First-principles data

| Formula | Case | Method | Remark | Result |
|---|---|---|---|---|
| the reaction SiH3Cl* → SiH3* + Cl* on Ru/Si-terminated CsCl-type RuSi(110) precovered with 13.4 O per nm² | 0.97 nm² cell | r²SCAN+rVV10//rev-vdW-DF2 | the same calculation in rev-vdW-DF2 missed its lab check on clean surfaces' barriers; the surface itself rearranges; the layer rearranges into a lower form than its reference; it may split as it lands; the layer has a lower arrangement that the search missed; the barrier may be too high, as the path starts above the reactants' lowest state; counts from the reactant's rearranged layer; the top may be too high, as its layer is in a higher form than the reactant's; may include a further rebuilding of the surface | barrier height from the adsorbed reactant to the transition state 2.44 eV |
| surface reaction CH3OH* → CH3* + OH* on Ir(211) precovered with 1.6 (Cp)/nm² | cell cross-section 1.82 nm^2 | RPBE//rev-vdW-DF2 | - | barrier height from the adsorbed reactant to the transition state 1.57 eV; activation energy of the reverse reaction from the separately adsorbed products 2.63 eV; Ea,app (from the gas-phase reactant) 1.50 eV |
| MoOBr2–O bond-breaking step MoO2Br2* → MoOBr2* + O* on Si-terminated t-MoSi2(112) with 6.5 CH3 nm⁻² preadsorbed | cell cross-section 1.24 nm^2 | optB88-vdW//rev-vdW-DF2 | the same calculation in rev-vdW-DF2 missed its lab check on clean surfaces' barriers; the surface itself rearranges; the layer rearranges into a higher form than its reference, and a lower one may exist; it may split as it lands; the layer has a lower arrangement that the search missed; the saddle has no imaginary mode on a rigid slab; may include a further rebuilding of the surface | barrier height from the adsorbed reactant to the transition state 0.39 eV |
| the reaction CH3C(CH)NCHCH* → CH3CCH* + CHCHN* on Ni/Si-terminated NiSi(010) (axes b < a < c) | - | r²SCAN+rVV10//rev-vdW-DF2 | the same calculation in rev-vdW-DF2 missed its lab check | barrier height from the adsorbed reactant to the transition state 1.22 eV |
| the reaction Ru(Me-amd)2(CO)2* → Ru(Me-amd)2(CO)* + CO* on Ru(0001) precovered with 5.7 NH per nm² | 1.59 nm² cell, Me-amd: N,N'-dimethylacetamidinate | r²SCAN+rVV10//rev-vdW-DF2 | the same calculation in rev-vdW-DF2 missed its lab check on clean surfaces' barriers | barrier height from the adsorbed reactant to the transition state 0.24 eV; Ea,app (from the gas-phase reactant) -3.87 eV |
| the reaction Co(acac)2* → Co(CH3C(O)CHC(CH2)O)(acac)* + H* on Al/Co-terminated CoAl(110) | acac: acetylacetonate | RPBE//rev-vdW-DF2 | the program warned about an electronic state; the reactant is unbound in this method, so this means little | barrier height from the adsorbed reactant to the transition state 0.63 eV |
| the reaction Co(tmeda)* → Co(CH3N(CH3)CH2CHN(CH3)CH3)* + H* on Co/Si-terminated CoSi2(110) | tmeda: tetramethylethylenediamine | RPBE//rev-vdW-DF2 | - | barrier height from the adsorbed reactant to the transition state 0.69 eV |
| the reaction CH2C(O)CHCO* → CHC(O)CHCO* + H* on Rh(100) | - | optB88-vdW//rev-vdW-DF2 | the same calculation in rev-vdW-DF2 missed its lab check | barrier height from the adsorbed reactant to the transition state 1.05 eV |
| surface reaction HCO* → CH* + O* over η2-CuAl(001) (Al/Cu termination, b < c < a setting) | - | r²SCAN+rVV10//rev-vdW-DF2 | the same calculation in rev-vdW-DF2 missed its lab check | barrier height from the adsorbed reactant to the transition state 0.68 eV |
| BHOC(CH3)(CHC(CH3)(O))(ads) → BOC(CH3)(CHC(CH3)(O))(ads) + H(ads) on Mo(111) | - | r²SCAN+rVV10//rev-vdW-DF2 | the same calculation in rev-vdW-DF2 missed its lab check | barrier height from the adsorbed reactant to the transition state 0.21 eV |
| the reaction Al(dmap)(CH3)2* → Al(dmap)(CH3)* + CH3* on Al-terminated Ni2Al3(10-11) | dmap: 1-dimethylamino-2-propoxide | RPBE//rev-vdW-DF2 | the saddle has no imaginary mode on a rigid slab | barrier height from the adsorbed reactant to the transition state 0.48 eV; Ea,app (from the gas-phase reactant) 0.22 eV |
| reaction TiCpCl3* → Ti(cyclo[CCHCHCHCH])Cl3* + H* on Al-terminated γ-TiAl(110) precovered with 7.3 Cl per nm² | cell cross-section 1.37 nm^2 | optB88-vdW//rev-vdW-DF2 | the same calculation in rev-vdW-DF2 missed its lab check on clean surfaces' barriers; the surface itself rearranges; the layer rearranges into a lower form than its reference; counts from the reactant's rearranged layer; the top may be too high, as its layer is in a higher form than the reactant's; the search may have missed a lower arrangement of the layer; may include a further rebuilding of the surface; the layer is metastable | barrier height from the adsorbed reactant to the transition state 1.41 eV |
| reaction Pt(CH3)2(CO)2* → Pt(CH2)(CH3)(CO)2* + H* on Si-terminated PtSi(011) (axes b < a < c) precovered with 3.8 CH3 per nm² | cell cross-section 1.58 nm^2 | rev-vdW-DF2 | this method missed its lab check on clean surfaces' barriers | barrier height from the adsorbed reactant to the transition state 1.36 eV; Ea,app (from the gas-phase reactant) 0.10 eV; ΔETS relative to the clean surface (gas-phase reference for both) 0.79 eV |
| Al(C2H5)3F* dissociation into Al(C2H5)2F* and C2H5* on the Al/Ru-terminated RuAl(110) surface | - | r²SCAN+rVV10//rev-vdW-DF2 | the same calculation in rev-vdW-DF2 missed its lab check; a bond is so stretched that an adsorbate may be little more than its pieces; the slab's lower magnetic state isn't used | barrier height from the adsorbed reactant to the transition state 0.03 eV |
| SiBrI2* → SiBrI* + I* on Si-terminated HfSi(210) (b < c < a) | - | r²SCAN+rVV10//rev-vdW-DF2 | the same calculation in rev-vdW-DF2 missed its lab check | barrier height from the adsorbed reactant to the transition state 0.07 eV |
| the reaction NiCp(NO)* → Ni(NO)* + (Cp)* on Si-terminated NiSi2(111) precovered with 15.6 Si per nm² | 1.15 nm² cell | RPBE//rev-vdW-DF2 | the surface itself rearranges; only an estimate, as no saddle converged | barrier height from the adsorbed reactant to the transition state 1.15 eV; Ea,app (from the gas-phase reactant) 1.10 eV |
| surface dissociation step CH2CHCCH* + * → CH2CHCC* + H* on Si/Ti-terminated Ti5Si3(0001) | - | RPBE//rev-vdW-DF2 | the program warned about an electronic state | barrier height from the adsorbed reactant to the transition state 1.51 eV; Ea,app (from the gas-phase reactant) -1.90 eV |
| SiH2I* ⟶ SiH2* + I* on the Si-terminated ZrSi2(021) surface (c < a < b) | - | RPBE//rev-vdW-DF2 | a pose with a barely broken bond is lower | barrier height from the adsorbed reactant to the transition state 0.46 eV |
| the reaction SiH3CH3* → SiH2CH3* + H* on Si-terminated C54-TiSi2(111) precovered with 8.8 Si per nm² | 1.36 nm² cell | r²SCAN+rVV10//rev-vdW-DF2 | the same calculation in rev-vdW-DF2 missed its lab check on clean surfaces' barriers | barrier height from the adsorbed reactant to the transition state 0.83 eV; activation energy of the reverse reaction from the separately adsorbed products 1.62 eV; Ea,app (from the gas-phase reactant) 0.55 eV |
| reaction CNH2* → CNH* + H* on Al-terminated D023-ZrAl3(110) | - | optB88-vdW//rev-vdW-DF2 | the same calculation in rev-vdW-DF2 missed its lab check | barrier height from the adsorbed reactant to the transition state 1.13 eV |
| the reaction CH3NCH* → CH2NCH* + H* on Pt(111) | - | RPBE//rev-vdW-DF2 | - | barrier height from the adsorbed reactant to the transition state 1.10 eV |
| Rh(PF3)2* → Rh(PF3)* + PF3* on MnP-type RhSi(011) (axes b < a < c), Si termination, 12.6 Si per nm² precoverage | cell cross-section 1.58 nm^2 | RPBE//rev-vdW-DF2 | the barrier may be too high, as the path starts above the reactants' lowest state; the search may have missed a lower arrangement of the layer | barrier height from the adsorbed reactant to the transition state 0.94 eV; activation energy of the reverse reaction from the separately adsorbed products 0.92 eV; ΔETS relative to the clean surface (gas-phase reference for both) -0.54 eV |
| reaction cyclo[C(CH3)(NCH3)N(CH3)SiH]* → SiHN(C(CH3)(NCH3))(CH3)* on Ni(111) | - | rev-vdW-DF2 | this method missed its lab check | barrier height from the adsorbed reactant to the transition state 0.26 eV |
| loss of one H atom from adsorbed AlH(CH3)Cl to the surface, forming Al(CH3)Cl* and H*, on Al-terminated NiAl(100) | - | rev-vdW-DF2 | this method missed its lab check | barrier height from the adsorbed reactant to the transition state 0.36 eV; Ea,app (from the gas-phase reactant) -2.17 eV |